According to r2SCAN, F6 Ge1 Tl2 (No. 225) has a net magnetic moment μ of 0.00 μ_B/atom.